DFT results

[transition-state theory on rev-vdW-DF2//r²SCAN+rVV10 (no better than guessing on published processes)] bare Rh(111) versus amorphous HfO2 with 6.7 OH per nm², initial uptake of tetrakis(dimethylamido)hafnium with no inhibitor, precursor at 10 Pa (remark: this method missed its lab check on sticking probabilities; first steps on ideal surfaces, not a film's selectivity; one patch of a glass that a learned potential made; this approach missed its lab check on selectivity; uptake on Rh(111) may be too high): log10 of the uptake rate ratio of Rh(111) to HfO2 at 150 °C = 0.0, log10 of the uptake rate ratio of Rh(111) to HfO2 at 250 °C = 0.0, log10 of the uptake rate ratio of Rh(111) to HfO2 at 350 °C = 0.2